According to rev-vdW-DF2, the reaction TiCpCl3* + H* → TiCpCl2* + HCl* on Si-terminated C49-TiSi2(021) (axes a < c < b) (remark: this method missed its lab check; only an estimate, as no saddle converged) has a transition-state energy relative to the separately adsorbed reactants of 0.98 eV. At the r2SCAN+rVV10 level, an O atom (bonded to C, and to Hf of the surface) of intact adsorbed acetone on hydroxylated monoclinic HfO2(-111) surface (2.3 terminal OH/nm², 2.3 bridging OH/nm²) (coverage 0.76 per nm²) (remark: a bond of the surface opens) shows an O–C bond length of 1.36 Å, a bond length between adsorbate O and surface Hf of 2.04 Å and a height h above the top non-H atom of the adsorbate-free slab of 0.1 Å. At the optB88-vdW//r2SCAN+rVV10 level, MoO2Cl2 adsorbed on a full inhibitor layer of aniline (bound by aniline + OH* → C6H6N* + H2O; 3.4 per nm²), less one molecule per cell, on amorphous SiO2 with 4.1 OH/nm² (1.45 nm² cell) (remark: not checked against measurements; one patch of a glass that a learned potential made; the slab has a lower form) shows a ΔE_ads for the molecularly adsorbed state (negative = stable) of -0.81 eV. According to one-shot HSE06 on r2SCAN+rVV10 orbitals and geometries, a (100)-oriented freestanding β-Ga2O3 (C2/m) film 6 cation layers thick (indexed on a 12.2 × 3.0 × 5.8 Å cell, 2×1 cell, with 2 × (O replaced by 2 F) on each face per 35 Å² cell) (remark: this method missed its lab check; the k-mesh can miss a band edge) has an average bulk-referenced IP of the two surfaces of 10.21 eV.